Simulation summary

Calculations on the CuTa(11-20) surface (R-3m, no. 166) (5.5 Å film) with MACE-MPA-0 (machine-learned potential) yield a surface formation energy of 1.8 J/m^2.
Calculations on the (11-20) surface of BeZn3S3Se (R3m) (7.5 Å film) with LDA (remark: doubtful: it includes the strain energy of another functional's geometry) yield a surface formation energy of 0.6 J/m^2.
With LDA, we obtain for the (001) surface of Ti2VN3 (I4/mmm) (18.8 Å film) (remark: doubtful: it includes the strain energy of another functional's geometry) a surface formation energy of 1.5 J/m^2.
With PBE, we obtain for the α-quartz GeO2(0001) surface (9.6 Å film) a surface formation energy of 0.5 J/m^2.
Calculations on the ZnMnSe2(10-10) surface (P-3m1, no. 164) (6.5 Å film) with LDA (remark: doubtful: it includes the strain energy of another functional's geometry) yield a surface formation energy of 0.6 J/m^2.
With PET-OMat-S (machine-learned potential), we obtain for the GaInAsSb(11-20) surface (P3m1, no. 156) (6.4 Å film) a surface formation energy of 0.3 J/m^2.
With PBE, we obtain for the BiP(11-20) surface (R3m, no. 160) (8.1 Å film) (remark: doubtful: it includes the strain energy of another functional's geometry) a surface formation energy of 0.3 J/m^2.
Calculations on the MoWSi4(010) surface (Cmmm, no. 65) (15.6 Å film) with r²SCAN+rVV10 (remark: doubtful: it includes the strain energy of another functional's geometry) yield a surface formation energy of 2.9 J/m^2.
With PBE, we obtain for the GaSb-I(110) surface (17.6 Å film) a surface formation energy of 0.5 J/m^2.
With r2SCAN, we obtain for the NaO2(010) surface (Pnnm, no. 58) (11.1 Å film) (remark: doubtful: it includes the strain energy of another functional's geometry) a surface formation energy of 0.4 J/m^2.
With WC, we obtain for the NiCoSi2(010) surface (Pmn2_1, no. 31) (15.4 Å film) a surface formation energy of 3.0 J/m^2.
With PBE, we obtain for the NiRuSi2(010) surface (Pmn2_1, no. 31) (5.5 Å film) a surface formation energy of 2.6 J/m^2.